* 1T-chromium diselenide, +0.75% biaxial strain in the (0001) plane: r²SCAN near-Fermi-level density of states (DOS, window half-width ≈ 0.2 eV) 0.483 states/eV per atom, average Fermi velocity 4.795 10⁵ m/s, spin polarisation near the Fermi level 51.83 %, maximum local spin moment 2.855 Bohr magnetons
* TiTaGe2Si2 (F222): r2SCAN+rVV10 near-Fermi-level density of states (DOS, window half-width ≈ 0.2 eV) 0.274 states/eV per atom
* BaBi2 (P6/mmm), on the lattice of BaSb2: LDA near-Fermi-level density of states (DOS, window half-width ≈ 0.2 eV) 0.564 states/eV per atom
* Sn₃LiO₄ (Cmmm), at 20 GPa: revTPSS (remark: doubtful: it relaxed to a cell whose proportions differ from the given one's by over 8%) near-Fermi-level density of states (DOS, window half-width ≈ 0.2 eV) 0.267 states/eV per atom
* bcc iron, -2.4% uniaxial strain along [001]: LDA near-Fermi-level density of states (DOS, window half-width ≈ 0.2 eV) 0.983 states/eV per atom, average Fermi velocity 4.101 10⁵ m/s, spin polarisation near the Fermi level 42.94 %, maximum local spin moment 2.105 Bohr magnetons; vs observed: unstrained Fe (bcc, Im-3m): ordered moment = 2.2 μB (for Fe, 0 K, neutron diffraction)
* 4H-gold, started as P63/mmc: GGA-PBEsol near-Fermi-level density of states (DOS, window half-width ≈ 0.2 eV) 0.292 states/eV per atom, average Fermi velocity 13.03 10⁵ m/s, ΔE vs. FCC 1.21 meV/atom
* AlB₃N₂As₂ (P3m1), on the lattice of AlB3N2P2: MS2 near-Fermi-level density of states (DOS, window half-width ≈ 0.2 eV) 0.195 states/eV per atom
* ordered SnS₁.₅Se₀.₅, 2D sheet, on the lattice of Mo2S3Se: GGA-PBE near-Fermi-level density of states (DOS, window half-width ≈ 0.2 eV) 0.220 states/eV per atom
* Ga₂La (P6/mmm): GGA-PBEsol near-Fermi-level density of states (DOS, window half-width ≈ 0.2 eV) 0.560 states/eV per atom, average Fermi velocity 4.628 10⁵ m/s
* Sn₃CdO₄ (Pmm2), at 3 GPa: LDA (remark: doubtful) near-Fermi-level density of states (DOS, window half-width ≈ 0.2 eV) 0.132 states/eV per atom
* Sb₂TiScO₆ (Pmm2): r²SCAN near-Fermi-level density of states (DOS, window half-width ≈ 0.2 eV) 0.223 states/eV per atom, spin polarisation near the Fermi level 70.25 %, maximum local spin moment 0.494 Bohr magnetons
* NiIrRu (I4mm), on the lattice of RuCoNi: LDA near-Fermi-level density of states (DOS, window half-width ≈ 0.2 eV) 1.157 states/eV per atom, average Fermi velocity 4.211 10⁵ m/s
* MoWN2 (P4/mmm), at 2.5 GPa: GGA-PBEsol near-Fermi-level density of states (DOS, window half-width ≈ 0.2 eV) 0.701 states/eV per atom
* ordered Hf₀.₅Ti₀.₅W₂ (F-43m), +4.5% shear strain between [001] and [110]: optB88-vdW near-Fermi-level density of states (DOS, window half-width ≈ 0.2 eV) 0.452 states/eV per atom
* TiZrHfS₆ (P3m1): SCAN near-Fermi-level density of states (DOS, window half-width ≈ 0.2 eV) 0.284 states/eV per atom
* ZnSnS2 (P4/nmm), at 2 GPa: rev-vdW-DF2 near-Fermi-level density of states (DOS, window half-width ≈ 0.2 eV) 0.245 states/eV per atom
* InAu₂Tm (Fm-3m), on the lattice of TmCu2In: GGA-PBE near-Fermi-level density of states (DOS, window half-width ≈ 0.2 eV) 3.114 states/eV per atom, average Fermi velocity 1.178 10⁵ m/s, spin polarisation near the Fermi level -86.41 %, maximum local spin moment 1.366 Bohr magnetons
* AuPt (Pm-3m): GGA-PBEsol near-Fermi-level density of states (DOS, window half-width ≈ 0.2 eV) 0.764 states/eV per atom, average Fermi velocity 4.513 10⁵ m/s, GH 33.97 GPa, Young's modulus E in the Hill approximation 97.01 GPa, energy relative to the CuPt-type phase 98.53 meV/atom, Poisson's ratio νH in the Hill approximation 0.428
* Pt2Ni2GeSi3 (Pm): LDA near-Fermi-level density of states (DOS, window half-width ≈ 0.2 eV) 0.275 states/eV per atom
* MoNbN₂ (P-6m2), at 5 GPa: GGA-PBEsol near-Fermi-level density of states (DOS, window half-width ≈ 0.2 eV) 0.428 states/eV per atom, average Fermi velocity 5.078 10⁵ m/s
* InBSb2 (R3m): GGA-PBEsol near-Fermi-level density of states (DOS, window half-width ≈ 0.2 eV) 0.231 states/eV per atom, average Fermi velocity 4.712 10⁵ m/s
* CoFe (Cmmm): r²SCAN near-Fermi-level density of states (DOS, window half-width ≈ 0.2 eV) 0.510 states/eV per atom, average Fermi velocity 5.620 10⁵ m/s, spin polarisation near the Fermi level -48.28 %, maximum local spin moment 2.766 Bohr magnetons; vs observed: CoFe (CuZn type, Pm-3m): ordered moment = 3 μB (for Fe, ordered state)
* Cu₃Co₃NbTa (P-6m2), +1.2% biaxial strain in the (11-20) plane: r²SCAN near-Fermi-level density of states (DOS, window half-width ≈ 0.2 eV) 0.765 states/eV per atom, strain energy 3.806 meV/atom, mean biaxial stress (tension positive) 4.138 GPa
* Nb₂TiHfN₄ (P2/m), -0.75% biaxial strain in the (001) plane: r²SCAN near-Fermi-level density of states (DOS, window half-width ≈ 0.2 eV) 0.393 states/eV per atom, strain energy 1.858 meV/atom, mean biaxial stress (tension positive) -3.652 GPa
* BiGaRu₃Y (P-6m2): r²SCAN near-Fermi-level density of states (DOS, window half-width ≈ 0.2 eV) 0.771 states/eV per atom, maximum local spin moment 0.621 Bohr magnetons
* V4C (Pm-3m): GGA-PBEsol near-Fermi-level density of states (DOS, window half-width ≈ 0.2 eV) 1.208 states/eV per atom
* PtTaSi₂ (P4/mmm): GGA-PBEsol near-Fermi-level density of states (DOS, window half-width ≈ 0.2 eV) 0.499 states/eV per atom, average Fermi velocity 5.438 10⁵ m/s
* Cu₃MgS₄ (P4mm): LDA near-Fermi-level density of states (DOS, window half-width ≈ 0.2 eV) 0.336 states/eV per atom
* Zr2FeBiTe2 (P-4m2), +3% biaxial strain in the (001) plane: PW91 near-Fermi-level density of states (DOS, window half-width ≈ 0.2 eV) 0.726 states/eV per atom, spin polarisation near the Fermi level -21.81 %, maximum local spin moment 2.530 Bohr magnetons
* Al₂PtTi (Fm-3m), on the lattice of TiNiAl2: r²SCAN near-Fermi-level density of states (DOS, window half-width ≈ 0.2 eV) 0.435 states/eV per atom, average Fermi velocity 4.324 10⁵ m/s, spin polarisation near the Fermi level 82.52 %, GH 92.54 GPa, Young's modulus E in the Hill approximation 241.3 GPa, elastic modulus C11 287.5 GPa
* InAu₄ (P-6m2): r²SCAN near-Fermi-level density of states (DOS, window half-width ≈ 0.2 eV) 0.270 states/eV per atom
* InCu₃NiCo₃ (P-6m2): LDA (VWN) near-Fermi-level density of states (DOS, window half-width ≈ 0.2 eV) 1.059 states/eV per atom, spin polarisation near the Fermi level -63.34 %, maximum local spin moment 1.368 Bohr magnetons